Computed values

formula; space group; system; method; remark; result
orthorhombic La3CeCu2O8; #38; -; DFT (r2SCAN); doubtful: the average over energy may be far from the value at the Fermi level itself, and can even change the other way; mean density of states in a window of roughly ±0.4 eV centred on E_F 0.422 states/eV per atom
CsBr3; R-3m; -; DFT (r2SCAN); -; mean atomic volume 59.2 Å3/atom
trigonal HgGeS; #156; -; v2-sregTM; -; median energy of optical transitions 2.905 eV
triclinic C14H4S12; #2; -2% (001) biaxial strain; r2SCAN+D3(BJ); -; calculated min. direct gap 1.184 eV
orthorhombic TiBr2Cl; #40; -; hybrid DFT (HSE06); -; magnetic moment 0.04 μ_B/atom
rhombohedral BFO; -; -; hybrid DFT (HSE06); doubtful: two programs disagree under PBEsol; conduction-band effective mass 2.06 m₀
tetragonal CoAg5; #123; -; DFT-PBEsol; -; enthalpy of formation 0.18 eV atom⁻¹
Fe2Pt5Ni3; C2/m; -1% uniaxial strain along [010]; DFT-PBEsol; -; "longest Ni–X distance (X = first-shell neighbor) 2.795 Å; mean transverse strain ε_trans 0.398 %"
orthorhombic PbHg4S2Se3; #44; -; hybrid DFT (HSE06); -; calculated min. direct gap 0.660 eV
tetragonal ordered Cd0.5Mg0.5S; #122; in the PbMgS2 lattice; hybrid DFT (HSE06); -; "calculated min. direct gap 2.488 eV; harmonic mean of the directional hole effective masses 0.603 m₀"
trigonal Pd2NiSi2; #156; -; DFT (LDA); doubtful: it includes the strain energy of another functional's geometry; enthalpy of formation -0.10 eV atom⁻¹
tetragonal Ni4Ag3; #139; -; PET-OMat-S (machine-learned potential); -; compression modulus 133 GPa